According to DFT (r2SCAN), trigonal calcium oxide (Ca3O) (P-3m1, No. 164) (spin-paired calculation) has a calculated Eg of 0.0 eV.

According to DFT (r2SCAN), hexagonal niobium copper silicide (NbCuSi) (P-62m, No. 189) has a calculated Eg of 0.0 eV.